{"compound": "cubic Y₂O₃", "space_group": "Ia3̄", "system": "Al(Y)–Zr(Y) complex, Q = +1 e, one Y site with CN = 6, d(Y–O) = 2.28 Å, the other with CN = 6, d(Y–O) = 2.25–2.33 Å", "method": "r2SCAN", "Bader partial charge q on one oxygen atom lying 1.6 Å from the defect center [e]": -1.40, "Bader partial charge q on one oxygen atom lying 1.7 Å from the defect center [e]": -1.39, "O Bader charge (mean of 2 atoms, 2.5 Å from defect centre) [e]": -1.56, "Bader partial charge q on one oxygen atom lying 2.8 Å from the defect center [e]": -1.44, "Bader partial charge q on one oxygen atom lying 2.9 Å from the defect center [e]": -1.57, "Y Bader charge (mean of 2 atoms, 2.9 Å from defect centre) [e]": 2.21}